According to PBEsol, a (110) film of Au (about 9 Å thick, with Ni for the outermost Au) (remark: doubtful) has a thickness between the outermost atoms of 6.244 angstrom and a substituent–host nearest-neighbor distance in the film of 2.478 angstrom.
At the LDA level, a P-for-O substitution (PO) in a sheet of H<sub>2</sub>CdO<sub>2</sub> (25% P doping) shows a thickness between the outermost atoms of 5.017 angstrom, a mean separation between the doped site and its nearest neighbour (NN) of 1.437 angstrom and a relative change in area per atom of -4.328 %.
At the PBEsol level, neutral Sn on the Bi site (SnBi) (site 2 of 4) in a sheet of SnGeBi<sub>4</sub>Se<sub>4</sub>Te<sub>4</sub> (supercell of 28 atoms) shows a thickness between the outermost atoms of 10.81 angstrom, an average outward movement of the atoms coordinating the defect site of -0.007 angstrom and a largest atomic shift in the host crystal of 0.153 angstrom.
At the PBE level, neutral Ga on the Te site (GaTe) in a sheet of InGaSeTe (supercell of 36 atoms) shows a thickness between the outermost atoms of 5.248 angstrom, an average outward movement of the atoms coordinating the defect site of 0.059 angstrom and a largest atomic shift in the host crystal of 0.085 angstrom.
At the r2SCAN+rVV10 level, an isolated sheet of β-H<sub>2</sub>NiO<sub>2</sub> (3L) shows a thickness between the outermost atoms of 12.88 angstrom and an average interlayer distance d of 4.465 angstrom.
According to PBEsol, an As-for-Se substitution (As<sub>Se</sub>) (next to 3 Hf) in a sheet of Hf<sub>3</sub>VSe<sub>8</sub> (4.17% As doping) has a thickness between the outermost atoms of 3.294 angstrom and a ⟨d⟩ from the doped site to its 3 NNs of 2.627 angstrom.
According to PBEsol, a neutral vacant Se site (VSe) in a sheet of NbSe<sub>2</sub> (in-plane strain ε<sub>xx</sub> = ε<sub>yy</sub> = +2.4%, 36 atoms per cell) has a thickness between the outermost atoms of 3.363 angstrom, an average outward movement of the atoms coordinating the defect site of 0.302 angstrom and a largest atomic shift in the host crystal of 0.794 angstrom.
At the PBE level, a neutral vacant Te site (VTe) (next to 6 Sb) in a sheet of GeSb<sub>2</sub>Te<sub>4</sub> (supercell of 28 atoms) shows a thickness between the outermost atoms of 11.22 angstrom, an average outward movement of the atoms coordinating the defect site of -0.124 angstrom and a largest atomic shift in the host crystal of 0.547 angstrom.
According to PBEsol, a neutral vacant W site (VW) in a sheet of WS<sub>2</sub> (supercell of 36 atoms) has a thickness between the outermost atoms of 3.136 angstrom, an average outward movement of the atoms coordinating the defect site of 0.033 angstrom and a largest atomic shift in the host crystal of 0.055 angstrom.
According to PBE, Sb substituting for W in a sheet of TaWSe4 (16.7% Sb) has a thickness between the outermost atoms of 3.421 angstrom, a ⟨d⟩ from the doped site to its 6 NNs of 2.767 angstrom and a relative change in area per atom of 1.822 %.
According to PBEsol, a film with its surfaces parallel to the (100) planes of NaHS (approximately 11 Å thick, indexed in the ordered unit cell, with Li on the outermost Na sites) has a thickness between the outermost atoms of 9.147 angstrom and a substituent–host nearest-neighbor distance in the film of 2.421 angstrom.
At the PBE+D3(BJ) level, a sheet of brucite MgH2O2 (space group P-3m1) (3 layers) shows a thickness between the outermost atoms of 13.23 angstrom and an average interlayer distance d of 4.612 angstrom.
At the PBEsol level, a neutral vacant C site (VC) in a sheet of LaCI (supercell of 24 atoms) shows a thickness between the outermost atoms of 7.352 angstrom, an average outward movement of the atoms coordinating the defect site of -0.632 angstrom and a largest atomic shift in the host crystal of 0.632 angstrom.
At the PBE level, a F-for-O substitution (FO) in a sheet of SnO (25% F doping) shows a thickness between the outermost atoms of 2.558 angstrom, a ⟨d⟩ from the doped site to its 4 NNs of 2.400 angstrom and a relative change in area per atom of -0.913 %.
According to PBE, a neutral vacant Mn site (VMn) in a sheet of MnPS<sub>3</sub> (supercell of 30 atoms) (remark: not the ground state) has a thickness between the outermost atoms of 3.317 angstrom, an average outward movement of the atoms coordinating the defect site of 0.110 angstrom and a largest atomic shift in the host crystal of 0.182 angstrom.
According to PBE+D3(BJ), a sheet of ZnI2O6 (space group P3) (2 layers) has a thickness between the outermost atoms of 8.114 angstrom.